Compound  Space group  System  Functional  Remark  IP [eV]
TiVO3  R3c  (11-20) surface  r2SCAN meta-GGA  -  4.27
(010)-oriented orthorhombic CeCa₂O₄ surface  Pbam  -  r2SCAN meta-GGA  -  4.76
(001)-oriented orthorhombic GaNaCl₄ surface  P2₁2₁2₁  -  r2SCAN+rVV10  -  8.11
(001)-oriented orthorhombic VAgCs₂S₄ surface  Fddd  -  r2SCAN meta-GGA  -  4.44
ZrSnO4  Cmmm  (100) surface  r2SCAN+rVV10  -  7.68
(001)-oriented tetragonal Ag₂KSbS₄ surface  I-42m  -  r2SCAN meta-GGA  -  5.48
(11-20)-oriented hexagonal GaLuO₃ surface  P6₃cm  -  r2SCAN meta-GGA  -  6.21
(101)-oriented orthorhombic BaC₂O₂N₄·3H₂O surface  Pnma  -  r2SCAN+rVV10  -  7.10
(001)-oriented triclinic Bi₂AgF₁₂ surface  P-1  -  r2SCAN+D4  -  9.93
(13-1)-oriented monoclinic TiHf₂O₆ surface  P2₁/c  -  r2SCAN meta-GGA  -  6.87
NaNbN2  R-3m  (10-14) surface  r2SCAN meta-GGA  -  4.15
(100)-oriented monoclinic Cu₄K₂S₃ surface  C2/m  -  r2SCAN meta-GGA  -  1.58
(10-14)-oriented rhombohedral NaSbSe₂ surface  R-3m  -  r2SCAN+rVV10  -  4.52
(103)-oriented tetragonal MoLa₂O₆ surface  I-42m  -  r2SCAN meta-GGA  -  6.65
(01-1)-oriented triclinic Mo₂CrLiO₈ surface  P-1  -  r2SCAN+U  -  7.73
(010)-oriented orthorhombic Zn₂MgTe₃ surface  Imm2  -  r2SCAN meta-GGA  -  5.77
(-113)-oriented triclinic SnSr₄N₄ surface  P-1  -  r2SCAN meta-GGA  -  2.58
(110)-oriented orthorhombic Ni₅HfO₁₀B₂ surface  Pnma  -  r2SCAN+U  -  5.54
(100)-oriented tetragonal InCuSiSe₄ surface  I-4  -  r2SCAN+rVV10  -  5.70
(001)-oriented tetragonal AgMgSb surface  I-4c2  -  r2SCAN meta-GGA  -  4.42
(110)-oriented tetragonal AlNaSe₂ surface  I4/mcm  -  r2SCAN meta-GGA  -  4.41
LaAsP4  P21/m  (100) surface  r2SCAN+rVV10  -  4.32
Cd4Te3Se  I-42m  (102) surface  r2SCAN+rVV10  -  5.61
(30-1)-oriented monoclinic ordered CdSiAs₀.₅P₁.₅ surface  C2  -  r2SCAN meta-GGA  -  5.43
manganochromite (Cr₂MnO₄)  -  (100) surface plane  r2SCAN+U  -  4.88
(010)-oriented orthorhombic ZnCa₂As₂ surface  Ibam  -  r2SCAN meta-GGA  -  3.60
(001)-oriented tetragonal In₂CuAsTe₂ surface  I-4m2  -  r2SCAN meta-GGA  -  4.88
(001)-oriented tetragonal BeCu₂GeS₄ surface  I-42m  -  r2SCAN meta-GGA  -  4.70
(010)-oriented orthorhombic TaCu₂CsSe₄ surface  Ama2  -  r2SCAN+rVV10  -  4.20
Ag2HgGeSe4  I-42m  (001) surface  r2SCAN+rVV10  -  5.29
(10-1)-oriented monoclinic YAsO₃ surface  P2₁/m  -  r2SCAN meta-GGA  -  6.16
(10-14)-oriented rhombohedral NdRbS₂ surface  R-3m  -  r2SCAN meta-GGA  4f levels left out  4.75